{"compound": "cluster of 5 Zn atoms on the bare TiN(100) surface", "system": "lowest-energy 3D or upright configuration", "method": "r²SCAN+rVV10", "closest Zn···Zn contact within the cluster [angstrom]": 2.51, "closest contact with a surface N atom [angstrom]": 2.13, "net Bader charge of the cluster [e]": -0.07, "cluster-projected net spin moment, Hirshfeld scheme [μ_B]": 0.0, "cluster–substrate binding energy excluding the relaxation of the detached cluster (positive = bound) [eV]": 3.76}
{"compound": "Ir(111)-supported Zn4 cluster", "system": "lowest-energy 3D or upright configuration", "method": "r²SCAN+rVV10", "closest Zn···Zn contact within the cluster [angstrom]": 2.46, "closest contact with a surface Ir atom [angstrom]": 2.49, "net Bader charge of the cluster [e]": 1.08, "cluster-projected net spin moment, Hirshfeld scheme [μ_B]": 0.0, "cluster–substrate binding energy excluding the relaxation of the detached cluster (positive = bound) [eV]": 6.56}
{"compound": "3-atom Zn cluster adsorbed on H-passivated Si(100)-2×1, one H bonded to every dimer atom", "system": "lowest-energy 3D or upright configuration", "method": "r²SCAN+rVV10", "closest Zn···Zn contact within the cluster [angstrom]": 2.63, "closest contact with a surface H atom [angstrom]": 2.77, "net Bader charge of the cluster [e]": 0.21, "cluster-projected net spin moment, Hirshfeld scheme [μ_B]": 0.0, "cluster–substrate binding energy excluding the relaxation of the detached cluster (positive = bound) [eV]": 0.94}
{"compound": "cluster of 2 Zn atoms on the bare RuAl(110) surface", "system": "most stable horizontal arrangement", "method": "DFT (PBEsol)", "closest Zn···Zn contact within the cluster [angstrom]": 2.94, "closest contact with a surface Ru atom [angstrom]": 2.44, "net Bader charge of the cluster [e]": 0.22, "cluster-projected net spin moment, Hirshfeld scheme [μ_B]": 0.0, "cluster–substrate binding energy excluding the relaxation of the detached cluster (positive = bound) [eV]": 3.97}